{"compound": "monoclinic BaBi2CoO10P2", "space_group": "P21/c", "method": "r²SCAN+U", "CBM effective mass [m₀]": 1.60}
{"compound": "rhombohedral YLaSeS", "space_group": "R3m", "method": "DFT (r2SCAN)", "mean net atomic charge of La from Bader analysis [e]": 1.46, "mean net atomic charge of Y from Bader analysis [e]": 1.77, "mean net atomic charge of Se from Bader analysis [e]": -1.50, "mean net atomic charge of S from Bader analysis [e]": -1.73}
{"compound": "monoclinic Yb6Cl13", "space_group": "C2/c", "method": "DFT (r2SCAN)", "saturation magnetisation μ_0M_s [T]": 0.025, "Fermi-level spin polarization [%]": -100}
{"compound": "tetragonal In3Hg2Ag3Te8", "space_group": "P-4", "method": "r²SCAN+rVV10 shifted to the HSE06 gap", "refractive index perpendicular to the c axis at 589 nm": 3.63, "c-axis refractive index at 589 nm": 3.68}
{"compound": "monoclinic Bi4Sn2In5", "space_group": "P2/m", "method": "r²SCAN+rVV10", "mean net atomic charge of In from Bader analysis [e]": 0.16, "mean net atomic charge of Sn from Bader analysis [e]": -0.04, "mean net atomic charge of Bi from Bader analysis [e]": -0.17}
{"compound": "tetragonal SnMnSr4O8", "space_group": "P4/mmm", "method": "r²SCAN+U", "bulk-to-shear modulus ratio": 1.69, "longitudinal speed of sound [km s⁻¹]": 6.49, "vt [km s⁻¹]": 3.73, "Debye sound velocity vD [km s⁻¹]": 4.15, "Debye temperature TD [K]": 514, "minimal lattice thermal conductivity (k_min) [W/m·K]": 1.3}
{"compound": "La6Al2O", "space_group": "Fm-3m", "method": "DFT (r2SCAN)", "La 5d partial density of states at the Fermi level per eV per La atom": 0.95, "La 4f partial density of states at the Fermi level per eV per La atom": 0.11, "Al 3p partial density of states at the Fermi level per eV per Al atom": 0.25, "O 2p partial density of states at the Fermi level per eV per O atom": 0.082}
{"compound": "trigonal AlZnB", "space_group": "P3m1", "method": "DFT (r2SCAN)", "plasma frequency ωp [eV]": 6.64, "Fermi-surface rms average of vF [×10⁵ m/s]": 10.5, "ρλ [×10⁻¹⁶ Ω m²]": 13.0, "smallest intraband plasma frequency [eV]": 4.98, "maximum plasma frequency [eV]": 7.34, "ρ0λ along the best axis [×10⁻¹⁶ Ω m²]": 11.3}
{"compound": "triclinic C24H22CuN4O8", "space_group": "P-1", "method": "r²SCAN+rVV10 shifted to the HSE06 gap", "long-wavelength refractive index": 1.70, "electronic dielectric constant": 2.90, "refractive index at a wavelength of 589 nm": 1.73, "optical anisotropy Δn in the long-wavelength limit": 0.239, "birefringence Δn at 589 nm": 0.262, "Abbe number (νd)": 32}
{"compound": "cubic AlVNbTi", "space_group": "F-43m", "method": "DFT (r2SCAN)", "lightness (L*)": 79, "CIE a*": 1, "CIELAB b*": 0.00, "CIE 1976 a,b chroma": 1}
{"compound": "monoclinic lithium nickelate", "space_group": "P21/c", "method": "r²SCAN+U", "CBM effective mass [m₀]": 4.20}
{"compound": "orthorhombic BiP5O14", "space_group": "Pnma", "method": "r²SCAN shifted to the HSE06 gap + SOC", "long-wavelength refractive index": 1.68, "electronic dielectric constant": 2.81, "refractive index at a wavelength of 589 nm": 1.69, "optical anisotropy Δn in the long-wavelength limit": 0.012, "birefringence Δn at 589 nm": 0.011, "Abbe number (νd)": 53}
{"compound": "cubic InMn4Hf", "space_group": "F-43m", "method": "DFT (r2SCAN)", "mean net atomic charge of Hf from Bader analysis [e]": 1.25, "mean net atomic charge of Mn from Bader analysis [e]": -0.25, "mean net atomic charge of In from Bader analysis [e]": -0.27}
{"compound": "orthorhombic Hg4BaK", "space_group": "Imm2", "method": "DFT (r2SCAN)", "real relative permittivity (n² − k²) at 633 nm": 0.02, "dielectric loss factor ε″ at 633 nm wavelength": 14}
{"compound": "Ca3AgAl3Si2", "space_group": "P-62m", "method": "DFT (r2SCAN)", "shear modulus G [GPa]": 54.3, "Young's modulus E [GPa]": 128, "Poisson's ratio": 0.18, "crystallographic density Dx [g/cm^3]": 3.27, "hydrostatic bulk modulus [GPa]": 66.7, "Ranganathan–Ostoja-Starzewski anisotropy index": 0.14}
{"compound": "tetragonal AuCuPt", "space_group": "I4mm", "method": "DFT (r2SCAN)", "volume [Å3/atom]": 14.7}